H/Si(100)-(2×1) (1 H per dimer atom) vs a-SiO2 (OH density 4.1 nm⁻²), initial uptake of bis(acetylacetonato)dicarbonylruthenium with no inhibitor, p_precursor = 10 Pa by transition-state theory on r2SCAN+rVV10 (no better than guessing on published processes) (remark: this method missed its lab check on sticking probabilities; first steps on ideal surfaces, not a film's selectivity; one patch of a glass that a learned potential made; the limits are for a further step that takes 1 s or no time; the slab has a lower form; this approach missed its lab check on selectivity; uptake on H-terminated Si may be too low; uptake on SiO2 is rough) -> lower limit on log10 of the uptake rate on H-terminated Si normalized to that on SiO2 at 150 °C -12.1, high end of the range of log10(rate of uptake on Si with H termination / rate on SiO2) at 150 °C -7.0